crystal; case; theory; substitution energy [eV]
γ-germanium monoselenide; Sn-on-Ge substitution (Sn_Ge) (site 1 of 2), on 1 of 16 sublattice sites; rev-vdW-DF2; -0.17